Simulation summary

* a single Au adatom on bare α-Al2O3(0001): r²SCAN+rVV10 shortest distance to an O atom at the transition state of the lowest-barrier hop 2.28 Å, zTS − z_top(clean) for the lowest-barrier hop 2.01 Å, Bader charge at the transition state for the most favourable hop -0.14 e, adatom spin moment magnitude (Hirshfeld) at the lowest-barrier hopping saddle point 0.75 μ_B
* isolated Cu adatom on the bare MgO(100) surface: r²SCAN+rVV10 nearest-neighbor O distance at the lowest-energy site 1.91 Å, adsorption height at the most stable site, measured from the clean surface's topmost atom 1.96 Å, Bader charge in the most favourable adsorption site -0.15 e, size of the adatom's Hirshfeld spin moment at its lowest-energy binding site 0.77 μ_B
* single Ti atom adsorbed on TiN(111) with a complete O overlayer at the bulk-continuation N sites: r²SCAN+rVV10 (remark: an idealized termination) shortest distance to an O atom at the transition state of the lowest-barrier hop 1.90 Å, zTS − z_top(clean) for the lowest-barrier hop 1.34 Å, Bader charge at the transition state for the most favourable hop 1.47 e, adatom spin moment magnitude (Hirshfeld) at the lowest-barrier hopping saddle point 1.65 μ_B
* a single Mo adatom on W(110), with half a layer of O in threefold hollows (2×1): r²SCAN+rVV10 (remark: the adatom is metastable, as it's lower once it enters or rearranges the surface) nearest-neighbor O distance at the lowest-energy site 2.13 Å, adsorption height at the most stable site, measured from the clean surface's topmost atom 0.70 Å, Bader charge in the most favourable adsorption site 0.35 e, size of the adatom's Hirshfeld spin moment at its lowest-energy binding site 0.00 μ_B
* single H adatom on bare rutile TiO2(110): r²SCAN+rVV10 (remark: may depend on the cell and k-mesh; depends on the slab's thickness) shortest distance to an O atom at the transition state of the lowest-barrier hop 1.14 Å, zTS − z_top(clean) for the lowest-barrier hop -0.20 Å, Bader charge at the transition state for the most favourable hop 0.62 e, adatom spin moment magnitude (Hirshfeld) at the lowest-barrier hopping saddle point 0.00 μ_B
* single Zn adatom on bare α-quartz SiO2(0001), closed by siloxane bridges: r²SCAN+rVV10 shortest distance to an O atom at the transition state of the lowest-barrier hop 3.58 Å, zTS − z_top(clean) for the lowest-barrier hop 3.21 Å, Bader charge at the transition state for the most favourable hop 0.03 e, adatom spin moment magnitude (Hirshfeld) at the lowest-barrier hopping saddle point 0.00 μ_B